First-principles data

W(110) (bare) against a-Si₃N₄ terminated by NH₂ at 4.3 per nm² and NH at 4.3 per nm², initial uptake of methoxo(methyl)bis(methylcyclopentadienyl)hafnium after the inhibitor 3-hexyne (100 Pa; a layer with a one-molecule gap in each cell wherever it stays), precursor pressure of 10 Pa
functional: transition-state theory on r2SCAN+rVV10 (no better than guessing on published processes)
remark: this method missed its lab check on sticking probabilities; first steps on ideal surfaces, not a film's selectivity; one patch of a glass that a learned potential made; the slab has a lower form; this approach missed its lab check on selectivity; uptake on W(110) is rough
log10 of the uptake rate ratio of W(110) to Si₃N₄ at 150 °C: 0.9
log10 of the uptake rate ratio of W(110) to Si₃N₄ at 250 °C: 0.9
log10 of the uptake rate ratio of W(110) to Si₃N₄ at 350 °C: 0.9